Simulation summary

a C dangling bond (backed by three Si) with added O near the interface of SiO2 on the polar faces of 4H-SiC, 1.0 Å into the 4H-SiC from interface 2, the C face, (000-1), of 4H-SiC against SiO2
functional: DFT (r2SCAN)
remark: one site in one model; a lower structure may be missing; the passivant also bonds to other atoms; the same calculation in HSE06 missed its lab check
0/-1 CTL referenced to the 4H-SiC VBM: 1.35 eV